Calculated properties

Within hybrid DFT (HSE06), LaTaAs2 (space group R-3m) (on the lattice of LaHfAs2) is found to have a density of states within about 0.2 eV of the Fermi energy of 0.340 states/eV per atom and a Fermi-surface average of v$_{F}$ of 4.593 10⁵ m/s.
Within LAK, TiMoGe4 (space group Cmmm) is found to have a density of states within about 0.2 eV of the Fermi energy of 0.393 states/eV per atom.
BaIr2Cu (space group R3m) (-2.4% biaxial strain in the (0001) plane) was studied in DFT-PBEsol, where its density of states within about 0.2 eV of the Fermi energy equals 0.972 states/eV per atom, its Fermi-surface average of v$_{F}$ equals 2.783 10⁵ m/s, its E(ε) − E(0) equals 31.68 meV atom⁻¹ and its average in-plane stress (tensile positive) equals -9.777 GPa.
Within DFT-PBEsol, NiPd$_{2}$Sc$_{3}$ (space group P4/mmm, no. 123) is found to have a density of states within about 0.2 eV of the Fermi energy of 0.638 states/eV per atom, a direction-averaged ω$_{p}$ of 6.133 eV, an in-plane Drude plasma frequency of 6.186 eV, a Drude plasma energy ħω_p along the c axis of 6.026 eV, a product of resistivity and electron mean free path, averaged over directions of 8.171 10⁻¹⁶ Ω m² and an in-plane ρλ product of 7.905 10⁻¹⁶ Ω m².
Nb2Al (space group I4/mmm) (on the lattice of Nb2In) was studied in DFT (LDA), where its density of states within about 0.2 eV of the Fermi energy equals 1.090 states/eV per atom and its Fermi-surface average of v$_{F}$ equals 2.995 10⁵ m/s.
Within hybrid DFT (HSE06), Ba3InO (space group Pm-3m) is found to have a density of states within about 0.2 eV of the Fermi energy of 0.893 states/eV per atom.
Within rSCAN, HfLi2 (space group P6/mmm) is found to have a density of states within about 0.2 eV of the Fermi energy of 0.626 states/eV per atom and a Fermi-surface average of v$_{F}$ of 3.901 10⁵ m/s.
PtSnS2Te2 (space group P3m1) was studied in PBEsol+SOC, where its density of states within about 0.2 eV of the Fermi energy equals 0.271 states/eV per atom.
Sn$_{8}$PtCu (space group C222, no. 21) was studied in DFT (LDA), where its density of states within about 0.2 eV of the Fermi energy equals 0.395 states/eV per atom.
Ru$_{2}$LaSi$_{2}$N (space group I4/mmm, no. 139) was studied in DFT (LDA), where its density of states within about 0.2 eV of the Fermi energy equals 0.293 states/eV per atom.
W$_{2}$Ti$_{2}$C$_{3}$ (space group C2/m, no. 12) was studied in OFR2, where its density of states within about 0.2 eV of the Fermi energy equals 0.347 states/eV per atom.
Ti$_{3}$ZrSi$_{4}$ (space group Cm, no. 8) (+2% uniaxial strain along [100]) was studied in SG4, where its density of states within about 0.2 eV of the Fermi energy equals 0.373 states/eV per atom, its E(ε) − E(0) equals 2.858 meV atom⁻¹ and its stress along the uniaxial loading direction (positive for tension) equals 3.149 GPa.
Within WC, Cu$_{2}$NiSr (space group R$\bar{3}$m, no. 166) is found to have a density of states within about 0.2 eV of the Fermi energy of 0.485 states/eV per atom and a Fermi-surface average of v$_{F}$ of 4.991 10⁵ m/s.
YbIn2Sb2 (space group No. 164) (with the lattice vectors of YbCd2Sb2) was studied in hybrid DFT (HSE06), where its density of states within about 0.2 eV of the Fermi energy equals 0.345 states/eV per atom.
Within rSCAN, FeCeGe$_{3}$ (space group I4mm, no. 107) (-2% uniaxial strain along [001]) (remark: doubtful: the average over energy may be far from the value at the Fermi level itself, and can even change the other way) is found to have a density of states within about 0.2 eV of the Fermi energy of 0.918 states/eV per atom.
Within DFT (r2SCAN), CuNiLa$_{2}$ (space group Amm2, no. 38) is found to have a density of states within about 0.2 eV of the Fermi energy of 0.936 states/eV per atom, a Fermi-surface average of v$_{F}$ of 3.331 10⁵ m/s, a direction-averaged ω$_{p}$ of 3.843 eV and a product of resistivity and electron mean free path, averaged over directions of 13.03 10⁻¹⁶ Ω m².
Within DFT-PBEsol, Co$_{2}$LaMgP$_{2}$ (space group P$\bar{3}$m1, no. 164) is found to have a density of states within about 0.2 eV of the Fermi energy of 0.590 states/eV per atom.
Ta2Si3C4Ge (space group I-4m2) was studied in DFT (r2SCAN) (remark: doubtful), where its density of states within about 0.2 eV of the Fermi energy equals 0.493 states/eV per atom.
Rh$_{3}$AsP (space group I2$_{1}$2$_{1}$2$_{1}$, no. 24) (+1.6% biaxial strain in the (100) plane) was studied in DFT-PBEsol, where its density of states within about 0.2 eV of the Fermi energy equals 0.505 states/eV per atom, its E(ε) − E(0) equals 7.480 meV atom⁻¹ and its average in-plane stress (tensile positive) equals 5.145 GPa.
CSi$_{3}$ (space group P$\bar{6}$m2, no. 187) (+1.5% biaxial strain in the (0001) plane) was studied in DFT (LDA), where its density of states within about 0.2 eV of the Fermi energy equals 0.140 states/eV per atom.
Within DFT-PBEsol, ZnPtScMg (space group F$\bar{4}$3m, no. 216) is found to have a density of states within about 0.2 eV of the Fermi energy of 0.526 states/eV per atom, a Fermi-surface average of v$_{F}$ of 6.141 10⁵ m/s, a modulus of rigidity (Hill average) of 42.33 GPa, a modulus of elasticity (Hill average) of 112.1 GPa, an elastic tensor component C$_{11}$ of 133.7 GPa and an elastic tensor component C$_{12}$ of 92.86 GPa.
AlCo$_{2}$Cr (space group Fm$\bar{3}$m, no. 225) was studied in hybrid DFT (HSE06), where its density of states within about 0.2 eV of the Fermi energy equals 0.292 states/eV per atom, its spin polarisation near the Fermi level equals 79.07 % and its max. atomic spin moment m$_{s}$ equals 1.201 Bohr magnetons.
PdPt$_{2}$Ir (space group P4/mmm, no. 123) was studied in DFT (r2SCAN), where its density of states within about 0.2 eV of the Fermi energy equals 1.608 states/eV per atom and its Fermi-surface average of v$_{F}$ equals 3.069 10⁵ m/s.
AlBNP (space group Pmm2, no. 25) (-1.2% uniaxial strain along [001]) was studied in OFR2, where its density of states within about 0.2 eV of the Fermi energy equals 0.158 states/eV per atom, its Fermi-surface average of v$_{F}$ equals 8.631 10⁵ m/s, its E(ε) − E(0) equals 1.083 meV atom⁻¹ and its stress along the uniaxial loading direction (positive for tension) equals -2.328 GPa.